orthorhombic CsNpTaO6 (Imma, No. 74)
functional: r2SCAN meta-GGA
atomic volume: 17.2 A^3/atom

tetragonal PtAu2Zn3 (P4/mmm, No. 123)
functional: r2SCAN meta-GGA
atomic volume: 15.2 A^3/atom

monoclinic Ag3(AsF6)Cl2 (C2/m, No. 12)
functional: r2SCAN meta-GGA
atomic volume: 17.3 A^3/atom

Li4Sc3PuSe8 (R-3m)
functional: r2SCAN meta-GGA
atomic volume: 21.6 A^3/atom

Tl(H2S)(SH) (P-1)
functional: r²SCAN+rVV10
atomic volume: 18.2 A^3/atom

monoclinic LiAgRhF5 (C2/c, No. 15)
functional: r2SCAN meta-GGA
atomic volume: 13.0 A^3/atom

hexagonal BaMgCu2 (P6_3/mmc, No. 194)
functional: r2SCAN meta-GGA
atomic volume: 24.9 A^3/atom

tetragonal PdCu3Al4 (P4/mmm, No. 123)
functional: r2SCAN meta-GGA
atomic volume: 13.2 A^3/atom

trigonal Ac3Zn2MnO9 (P-3m1, No. 164)
functional: r²SCAN+U
atomic volume: 12.3 A^3/atom

orthorhombic CaCuAsO4 (Imma, No. 74)
functional: r2SCAN meta-GGA
atomic volume: 12.8 A^3/atom

K2MnHf2Se6 (C2/m)
functional: r²SCAN+rVV10
atomic volume: 27.1 A^3/atom

monoclinic Na2Tl2P2Se6 (C2/m, No. 12)
functional: r²SCAN+rVV10
atomic volume: 28.4 A^3/atom